## monoclinic Ta₅Fe (space group C2/m)
r2SCAN results
d_NN(Ta–Fe): 2.73 angstrom
Ta–Ta nearest-neighbor distance: 2.78 angstrom